First-principles data

Sr2Ni3O8 (C2/m); HSE06; mean distance from the Sr site to its 6 nearest neighbours 2.463 Å
SrTeWO6 (P3), same cell size and shape as BaTeWO6; r2SCAN; mean distance from the Sr site to its 6 nearest neighbours 2.642 Å